[r²SCAN + transition-state theory] O_i in a-In-Ga-O (In:Ga = 2:1), averaged over sites (remark: a learned potential made the glass; not checked against measurements; it may sooner change its charge at most sites; a lower hop is often missed): log10 of the per-second rate at which the O–O bond moves to another pair of O by its lowest-barrier path, charge state 0, at 100 °C = 0.1, log10 of the per-second rate at which the O–O bond moves to another pair of O by its lowest-barrier path, charge state 0, at 250 °C = 3.8, log10 of the per-second rate at which the O–O bond moves to another pair of O by its lowest-barrier path, charge state 0, at 400 °C = 5.9
[DD-PBE0 + transition-state theory with r²SCAN prefactors] amorphous SnO₂ containing an H_i defect, averaged over sites (remark: a learned potential made the glass; not checked against measurements): log10 k_hop(100 °C) in s⁻¹, minimum-Ea H⁺ transfer to a neighbouring O, defect charge +1 = 5.3, log10 k_hop(250 °C) in s⁻¹, minimum-Ea H⁺ transfer to a neighbouring O, defect charge +1 = 7.4, log10 k_hop(400 °C) in s⁻¹, minimum-Ea H⁺ transfer to a neighbouring O, defect charge +1 = 8.6
[DD-PBE0 + transition-state theory with r²SCAN prefactors] Cl_i in a-In-Zn-O (In:Zn = 5:1), averaged over sites (remark: a learned potential made the glass; not checked against measurements; a lower hop is often missed; one hop doesn't show how mobile it is): lg of the lowest-barrier Cl migration-hop rate in s⁻¹, charge -1, at 100 °C = -4.5, lg of the lowest-barrier Cl migration-hop rate in s⁻¹, charge -1, at 250 °C = 0.4, lg of the lowest-barrier Cl migration-hop rate in s⁻¹, charge -1, at 400 °C = 3.2
[DD-PBE0 + transition-state theory with r²SCAN prefactors] O vacancy with two H inside, in amorphous InGaZnO (cation ratio In:Ga:Zn = 3:1:2), averaged over sites (remark: a learned potential made the glass; not checked against measurements; a larger cell would probably lower r2SCAN's barrier at most sites): log10 rate constant (s⁻¹) for the lowest-barrier formation of H₂ from two metal-bound H, q = 0, T = 100 °C = -2.2, log10 rate constant (s⁻¹) for the lowest-barrier formation of H₂ from two metal-bound H, q = 0, T = 250 °C = 2.0, log10 rate constant (s⁻¹) for the lowest-barrier formation of H₂ from two metal-bound H, q = 0, T = 400 °C = 4.4
[HISS + transition-state theory with r²SCAN prefactors] an O vacancy holding one H in amorphous In-Ga-Sn oxide (In:Ga:Sn = 4:1:1), mean over sites (remark: a learned potential made the glass; not checked against measurements; in r2SCAN it would probably ionise first at some sites): log10 rate constant (s⁻¹) at 100 °C for M–H → M′–H transfer over the lowest barrier, q = +1 = -13.4, log10 rate constant (s⁻¹) at 250 °C for M–H → M′–H transfer over the lowest barrier, q = +1 = -5.8, log10 rate constant (s⁻¹) at 400 °C for M–H → M′–H transfer over the lowest barrier, q = +1 = -1.5
[r²SCAN + transition-state theory] H_i in a-Ga-Zn-O (Ga:Zn = 1:2), averaged over sites (remark: a learned potential made the glass; not checked against measurements; in r2SCAN it would probably ionise first at some sites): log10 rate constant (s⁻¹) at 100 °C for M–H → M′–H transfer over the lowest barrier, q = -1 = 2.6
[HSE06 (relaxed in HSE06) + transition-state theory with r²SCAN prefactors] O interstitial in low-density amorphous InGaZnO₄ (4.75 g/cm³), averaged over sites (remark: a learned potential made the glass; not checked against measurements; it may sooner change its charge at most sites; a lower hop is often missed): log10 of the per-second rate at which the O–O bond moves to another pair of O by its lowest-barrier path, charge state 0, at 100 °C = -7.7, log10 of the per-second rate at which the O–O bond moves to another pair of O by its lowest-barrier path, charge state 0, at 250 °C = -1.7, log10 of the per-second rate at which the O–O bond moves to another pair of O by its lowest-barrier path, charge state 0, at 400 °C = 1.6
[HISS + transition-state theory with r²SCAN prefactors] interstitial H in amorphous Sn-Zn oxide (Sn:Zn = 2:1), mean over sites (remark: a learned potential made the glass; not checked against measurements): log10 k_hop(100 °C) in s⁻¹, minimum-Ea H⁺ transfer to a neighbouring O, defect charge +1 = 5.1, log10 k_hop(250 °C) in s⁻¹, minimum-Ea H⁺ transfer to a neighbouring O, defect charge +1 = 7.4, log10 k_hop(400 °C) in s⁻¹, minimum-Ea H⁺ transfer to a neighbouring O, defect charge +1 = 8.6